Compound & Case & Functional & Result \\
\hline
C-type Y2O3 & complex of substitutional Ge on the Y site and substitutional Al on the Y site, charge state +1, C1 symmetry & HSE06 at r2SCAN's lattice & mean Al–O distance (defect Al to 2 O neighbours) 1.852 angstrom \\
C-type Sc2O3 & complex of a vacancy on the Sc sublattice and substitutional Al on the Sc site, charge state 0, C1 symmetry & PBEsol at r2SCAN's lattice & mean Al–O distance (defect Al to 2 O neighbours) 1.830 angstrom; O–O bond length at the defect 1.336 angstrom \\